Calculations on LiCaZnF₆ (P312) (at the lattice parameters of LiSrZnF₆) with HSE (remark: doubtful: a missing or small moment may come from starting with too little spin, or none) yield a theoretical band gap E_g of 0.0 eV.
Calculations on NiZrO₃ (R3̄) with HSE yield a max. atomic spin moment m_s of 1.756 Bohr magnetons.